Within DFT (r2SCAN), Zr6CSb (R-3) is found to have a compression modulus of 112 GPa.

In$_7$Ti (Fm$\bar{3}$m, No. 225) was studied in DFT-PBEsol, where its compression modulus equals 59 GPa.

YSbO$_4$ (I4$_1$/amd, No. 141) was studied in DFT (r2SCAN), where its compression modulus equals 134 GPa.

In$_8$CoSc$_2$ (P4/mmm, No. 123) was studied in PET-OMat-S (machine-learned potential), where its compression modulus equals 62 GPa.

InLaTeSe (R3m, No. 160) was studied in SevenNet-0 (machine-learned potential), where its compression modulus equals 28 GPa.

Sn$_5$SSe$_9$ (P3m1, No. 156) was studied in r2SCAN+D3(BJ), where its compression modulus equals 32 GPa.

Within DFT (LDA), Pb4SSe2Te (P4/mmm) is found to have a compression modulus of 58 GPa.

C$_4$Cl$_3$CoO$_4$Ge (R3, No. 146) was studied in r2SCAN+D3(BJ), where its compression modulus equals 9 GPa.

Ag$_3$IrSr$_4$ (R$\bar{3}$m, No. 166) was studied in HISS, where its compression modulus equals 34 GPa.

Pd$_7$Zr (Fm$\bar{3}$m, No. 225) (at 3 GPa) was studied in SevenNet-l3i5 (machine-learned potential), where its compression modulus equals 199 GPa.

MnSrTeO$_6$ (P312, No. 149) was studied in SevenNet-0 (machine-learned potential), where its compression modulus equals 85 GPa.

Within DFT (r2SCAN), O4PbPt (P2/m, monoclinic) is found to have a compression modulus of 157 GPa.

CrTaTi (Imma, No. 74) was studied in MACE-MPA-0 (machine-learned potential), where its compression modulus equals 167 GPa.

Within DFT-PBEsol, Al$_5$CoPt$_4$ (P4/mmm, No. 123) (using the Rh$_4$CoAl$_5$ cell parameters) is found to have a compression modulus of 274 GPa.

Within PET-OMat-S (machine-learned potential), NiMn$_3$Hf$_2$ (R$\bar{3}$m, No. 166) is found to have a compression modulus of 189 GPa.

GaCoSc$_2$ (P4/mmm, No. 123) was studied in DFT (r2SCAN), where its compression modulus equals 91 GPa.